Calculated properties

| Formula | System | Theory | Remark | net growth per cycle (GPC) of Ru at 100 °C [atoms/nm²] |
|---|---|---|---|---|
| thermal atomic layer deposition of Ru on Ru(0001) from Ru(tmm)(CO)₃ and HCHO, with the metal precursor dosed first | doses: 10 Pa for 2 s then 100 Pa for 10 s, with 5 s purges, tmm: trimethylenemethane | a mean-field microkinetic model on optB88-vdW//rev-vdW-DF2 (worse than guessing on published processes) | this model missed its lab check; the model has no sink for the precursor's carbon, so any that stays limits growth; no growth of Ru, with solid C favoured; that may be false, as this functional puts deposition too far uphill; not yet steady | 0.032 |